{"formula": "Hf5NbCo4", "sg": "P4/mmm", "xc": "PBEsol", "volume per atom [Å³ per atom]": 15.9}
{"formula": "Fe2As2N3Br3", "sg": "P1", "xc": "HSE06", "remark": "doubtful", "effective mass of electrons [m_0]": 0.46}